SrBiO5N (Cm), positive charge carriers (holes) | r²SCAN + SOC | Seebeck coefficient S at T = 900 K and doping concentration 1e+18 cm⁻³ 737 μV/K | Seebeck coefficient S at T = 900 K and doping concentration 1e+19 cm⁻³ 539 μV/K | Seebeck coefficient S at T = 900 K and doping concentration 1e+20 cm⁻³ 342 μV/K | Seebeck coefficient S at T = 900 K and doping concentration 1e+21 cm⁻³ 152 μV/K
mercury hydroxyfluoride (P212121), positive charge carriers (holes) | HSE06 + SOC | Seebeck coefficient S at T = 900 K and doping concentration 1e+18 cm⁻³ 792 μV/K | Seebeck coefficient S at T = 900 K and doping concentration 1e+19 cm⁻³ 593 μV/K | Seebeck coefficient S at T = 900 K and doping concentration 1e+20 cm⁻³ 396 μV/K | Seebeck coefficient S at T = 900 K and doping concentration 1e+21 cm⁻³ 202 μV/K
Ca2As (I4/mmm), positive charge carriers (holes) | r²SCAN + SOC (remark: The undoped crystal's own electrons and holes change the coefficient by 10 μV/K or more up to 10²¹ per cm³ at 300 K, up to 10²¹ at 600 K and up to 10²¹ at 900 K, and the second set's often at heavier doping and lower temperature too. Those values, of which some even have their sign reversed, hang on the overlap, and on giving electrons and holes the same relaxation time. r2SCAN can close a real gap. HSE06 gives these bands a gap of 0.39 eV) | Seebeck coefficient S at T = 900 K and doping concentration 1e+18 cm⁻³ -34 μV/K | Seebeck coefficient S at T = 900 K and doping concentration 1e+19 cm⁻³ -33 μV/K | Seebeck coefficient S at T = 900 K and doping concentration 1e+20 cm⁻³ -24 μV/K | Seebeck coefficient S at T = 900 K and doping concentration 1e+21 cm⁻³ 47 μV/K
magnesium dimolybdate (P21), n-type conduction | HSE06 + SOC (remark: The electrons are so heavy that they may hop rather than move in bands, which the calculation assumes) | Seebeck coefficient S at T = 900 K and doping concentration 1e+18 cm⁻³ -816 μV/K | Seebeck coefficient S at T = 900 K and doping concentration 1e+19 cm⁻³ -618 μV/K | Seebeck coefficient S at T = 900 K and doping concentration 1e+20 cm⁻³ -420 μV/K | Seebeck coefficient S at T = 900 K and doping concentration 1e+21 cm⁻³ -222 μV/K
PN2H (P212121), electrons | r²SCAN + SOC | Seebeck coefficient S at T = 900 K and doping concentration 1e+18 cm⁻³ -716 μV/K | Seebeck coefficient S at T = 900 K and doping concentration 1e+19 cm⁻³ -518 μV/K | Seebeck coefficient S at T = 900 K and doping concentration 1e+20 cm⁻³ -322 μV/K | Seebeck coefficient S at T = 900 K and doping concentration 1e+21 cm⁻³ -139 μV/K
Sr2Ba3Si2N6 (C2/c), positive charge carriers (holes) | r²SCAN + SOC | Seebeck coefficient S at T = 900 K and doping concentration 1e+18 cm⁻³ 746 μV/K | Seebeck coefficient S at T = 900 K and doping concentration 1e+19 cm⁻³ 548 μV/K | Seebeck coefficient S at T = 900 K and doping concentration 1e+20 cm⁻³ 351 μV/K | Seebeck coefficient S at T = 900 K and doping concentration 1e+21 cm⁻³ 159 μV/K
Ca2Ba2Sb2S (I4/mmm), n-type conduction | r²SCAN + SOC (remark: The undoped crystal's own electrons and holes change the coefficient by 10 μV/K or more up to 10¹⁸ per cm³ at 900 K, and the second set's often at heavier doping and lower temperature too. Those values hang on the gap, and on giving electrons and holes the same relaxation time. r2SCAN usually makes a gap too narrow. HSE06 gives these bands a gap of 0.88 eV) | Seebeck coefficient S at T = 900 K and doping concentration 1e+18 cm⁻³ -335 μV/K | Seebeck coefficient S at T = 900 K and doping concentration 1e+19 cm⁻³ -315 μV/K | Seebeck coefficient S at T = 900 K and doping concentration 1e+20 cm⁻³ -146 μV/K
Ta4Ba5O15 (P-3m1), n-type conduction | r²SCAN + SOC | Seebeck coefficient S at T = 900 K and doping concentration 1e+18 cm⁻³ -712 μV/K | Seebeck coefficient S at T = 900 K and doping concentration 1e+19 cm⁻³ -514 μV/K | Seebeck coefficient S at T = 900 K and doping concentration 1e+20 cm⁻³ -320 μV/K | Seebeck coefficient S at T = 900 K and doping concentration 1e+21 cm⁻³ -152 μV/K
Li2CaTa2O7 (Cmcm), holes | HSE06 + SOC | Seebeck coefficient S at T = 900 K and doping concentration 1e+18 cm⁻³ 878 μV/K | Seebeck coefficient S at T = 900 K and doping concentration 1e+19 cm⁻³ 680 μV/K | Seebeck coefficient S at T = 900 K and doping concentration 1e+20 cm⁻³ 481 μV/K | Seebeck coefficient S at T = 900 K and doping concentration 1e+21 cm⁻³ 285 μV/K
lead(II) zirconate (Imma), positive charge carriers (holes) | r²SCAN + SOC | Seebeck coefficient S at T = 900 K and doping concentration 1e+18 cm⁻³ 716 μV/K | Seebeck coefficient S at T = 900 K and doping concentration 1e+19 cm⁻³ 518 μV/K | Seebeck coefficient S at T = 900 K and doping concentration 1e+20 cm⁻³ 323 μV/K | Seebeck coefficient S at T = 900 K and doping concentration 1e+21 cm⁻³ 152 μV/K
SrCl2·2H2O (C2/c), n-type conduction | HSE06 + SOC | Seebeck coefficient S at T = 900 K and doping concentration 1e+18 cm⁻³ -518 μV/K | Seebeck coefficient S at T = 900 K and doping concentration 1e+19 cm⁻³ -322 μV/K | Seebeck coefficient S at T = 900 K and doping concentration 1e+20 cm⁻³ -143 μV/K
ordered Mg0.125Cd0.875Te (F-43m), positive charge carriers (holes) | HSE06 + SOC | Seebeck coefficient S at T = 900 K and doping concentration 1e+18 cm⁻³ 624 μV/K | Seebeck coefficient S at T = 900 K and doping concentration 1e+19 cm⁻³ 426 μV/K | Seebeck coefficient S at T = 900 K and doping concentration 1e+20 cm⁻³ 235 μV/K | Seebeck coefficient S at T = 900 K and doping concentration 1e+21 cm⁻³ 83 μV/K
double perovskite DyBa2SbO6, n-type conduction | DFT-HSE06 | Seebeck coefficient S at T = 900 K and doping concentration 1e+18 cm⁻³ -524 μV/K | Seebeck coefficient S at T = 900 K and doping concentration 1e+19 cm⁻³ -329 μV/K | Seebeck coefficient S at T = 900 K and doping concentration 1e+20 cm⁻³ -162 μV/K
AuPrGe (P63mc), n-type conduction | r²SCAN + SOC (remark: The undoped crystal's own electrons and holes change the coefficient by 10 μV/K or more up to 10²¹ per cm³ at 300 K, up to 10²¹ at 600 K and up to 10²¹ at 900 K, and the second set's often at heavier doping and lower temperature too. Those values hang on the overlap, and on giving electrons and holes the same relaxation time. r2SCAN can close a real gap. In the DFT code and without spin-orbit coupling, HSE06 gives these bands no gap) | Seebeck coefficient S at T = 900 K and doping concentration 1e+18 cm⁻³ -14 μV/K | Seebeck coefficient S at T = 900 K and doping concentration 1e+19 cm⁻³ -15 μV/K | Seebeck coefficient S at T = 900 K and doping concentration 1e+20 cm⁻³ -16 μV/K | Seebeck coefficient S at T = 900 K and doping concentration 1e+21 cm⁻³ -25 μV/K
Al2TeO6 (P42/mnm), holes | r²SCAN + SOC | Seebeck coefficient S at T = 900 K and doping concentration 1e+18 cm⁻³ 680 μV/K | Seebeck coefficient S at T = 900 K and doping concentration 1e+19 cm⁻³ 482 μV/K | Seebeck coefficient S at T = 900 K and doping concentration 1e+20 cm⁻³ 287 μV/K | Seebeck coefficient S at T = 900 K and doping concentration 1e+21 cm⁻³ 118 μV/K
Mg4B6O12S (I-43m), n-type conduction | r²SCAN + SOC | Seebeck coefficient S at T = 900 K and doping concentration 1e+18 cm⁻³ -550 μV/K | Seebeck coefficient S at T = 900 K and doping concentration 1e+19 cm⁻³ -353 μV/K | Seebeck coefficient S at T = 900 K and doping concentration 1e+20 cm⁻³ -169 μV/K
MgZnSe2 (I-42d), holes | HSE06 + SOC | Seebeck coefficient S at T = 900 K and doping concentration 1e+18 cm⁻³ 707 μV/K | Seebeck coefficient S at T = 900 K and doping concentration 1e+19 cm⁻³ 510 μV/K | Seebeck coefficient S at T = 900 K and doping concentration 1e+20 cm⁻³ 315 μV/K | Seebeck coefficient S at T = 900 K and doping concentration 1e+21 cm⁻³ 146 μV/K
MoMgCa2O6 (P21/c), positive charge carriers (holes) | r²SCAN + SOC (remark: The holes are so heavy that they may hop rather than move in bands, which the calculation assumes) | Seebeck coefficient S at T = 900 K and doping concentration 1e+18 cm⁻³ 944 μV/K | Seebeck coefficient S at T = 900 K and doping concentration 1e+19 cm⁻³ 746 μV/K | Seebeck coefficient S at T = 900 K and doping concentration 1e+20 cm⁻³ 548 μV/K | Seebeck coefficient S at T = 900 K and doping concentration 1e+21 cm⁻³ 351 μV/K
NbNaN2 (R-3m), positive charge carriers (holes) | r²SCAN + SOC | Seebeck coefficient S at T = 900 K and doping concentration 1e+18 cm⁻³ 725 μV/K | Seebeck coefficient S at T = 900 K and doping concentration 1e+19 cm⁻³ 534 μV/K | Seebeck coefficient S at T = 900 K and doping concentration 1e+20 cm⁻³ 341 μV/K | Seebeck coefficient S at T = 900 K and doping concentration 1e+21 cm⁻³ 176 μV/K
NbTiLaO6 (C2), n-type conduction | r²SCAN + SOC (remark: The electrons are so heavy that they may hop rather than move in bands, which the calculation assumes) | Seebeck coefficient S at T = 900 K and doping concentration 1e+18 cm⁻³ -843 μV/K | Seebeck coefficient S at T = 900 K and doping concentration 1e+19 cm⁻³ -645 μV/K | Seebeck coefficient S at T = 900 K and doping concentration 1e+20 cm⁻³ -446 μV/K | Seebeck coefficient S at T = 900 K and doping concentration 1e+21 cm⁻³ -249 μV/K
ordered BaSr1.5Ca0.5MgSi2O8 (Pm), positive charge carriers (holes) | HSE06 + SOC | Seebeck coefficient S at T = 900 K and doping concentration 1e+18 cm⁻³ 853 μV/K | Seebeck coefficient S at T = 900 K and doping concentration 1e+19 cm⁻³ 655 μV/K | Seebeck coefficient S at T = 900 K and doping concentration 1e+20 cm⁻³ 457 μV/K | Seebeck coefficient S at T = 900 K and doping concentration 1e+21 cm⁻³ 259 μV/K
chalcopyrite AgGaS2 (I-42d), holes | HSE06 + SOC | Seebeck coefficient S at T = 900 K and doping concentration 1e+18 cm⁻³ 761 μV/K | Seebeck coefficient S at T = 900 K and doping concentration 1e+19 cm⁻³ 563 μV/K | Seebeck coefficient S at T = 900 K and doping concentration 1e+20 cm⁻³ 367 μV/K | Seebeck coefficient S at T = 900 K and doping concentration 1e+21 cm⁻³ 184 μV/K
Ba2GeP2 (P21/c), holes | r²SCAN + SOC (remark: The undoped crystal's own electrons and holes change the coefficient by 10 μV/K or more up to 10¹⁸ per cm³ at 600 K and up to 10¹⁹ at 900 K, and the second set's often at heavier doping and lower temperature too. Those values, of which some even have their sign reversed, hang on the gap, and on giving electrons and holes the same relaxation time. r2SCAN usually makes a gap too narrow. HSE06 gives these bands a gap of 0.94 eV) | Seebeck coefficient S at T = 900 K and doping concentration 1e+18 cm⁻³ -159 μV/K | Seebeck coefficient S at T = 900 K and doping concentration 1e+19 cm⁻³ 289 μV/K | Seebeck coefficient S at T = 900 K and doping concentration 1e+20 cm⁻³ 307 μV/K | Seebeck coefficient S at T = 900 K and doping concentration 1e+21 cm⁻³ 122 μV/K
Ag2Si2O5 (Pbcn), positive charge carriers (holes) | HSE06 + SOC | Seebeck coefficient S at T = 900 K and doping concentration 1e+18 cm⁻³ 802 μV/K | Seebeck coefficient S at T = 900 K and doping concentration 1e+19 cm⁻³ 604 μV/K | Seebeck coefficient S at T = 900 K and doping concentration 1e+20 cm⁻³ 405 μV/K | Seebeck coefficient S at T = 900 K and doping concentration 1e+21 cm⁻³ 207 μV/K